{"compound": "W substituting for Al at the coincidence interface of Al-terminated θ-CuAl2(001) with Ti(0001)", "system": "replacing one Al atom 1.2 Å from the interface, one solute per 1.08 nm², 3:15 commensurate surface cells, twist angle 15°, in-plane strains of 0.1% and -3.6% in Ti", "method": "r2SCAN", "remark": "not checked against measurements; an idealized interface, with no sites tried inside the Ti; the partner has distorted; the host has moments that may be an artifact; the interface was relaxed in a higher electronic state", "E_seg relative to a substitutional site in bulk CuAl₂ (negative if bound) [eV]": -0.79}
{"compound": "Ti on the Al site at the CSL interface between Al-terminated θ-CuAl₂(001) and TiN(001)", "system": "A = 0.72 nm² per solute, coincidence lattice of 1:4 surface meshes, azimuthal rotation 0°, TiN strained by 0.3% and 0.3%", "method": "PBEsol", "remark": "not checked against measurements; an idealized interface, with no sites tried inside the TiN", "energy of the solute at its most stable segregation site minus that on a substitutional site in bulk CuAl₂ [eV]": -0.17}
{"compound": "metastable Al-terminated θ-CuAl₂(001)/N-terminated WC-type TaN(0001) coincidence interface with P substituting for Cu", "system": "A = 1.08 nm² per solute, coincidence lattice of 3:15 surface meshes, azimuthal rotation 15°, TaN strained by 0.1% and -3.7%", "method": "PBEsol", "remark": "not checked against measurements; an idealized interface, with no sites tried inside the TaN; the clean interface may be only metastable; a lower structure may exist", "energy of the solute at its most stable segregation site minus that on a substitutional site in bulk CuAl₂ [eV]": -0.97}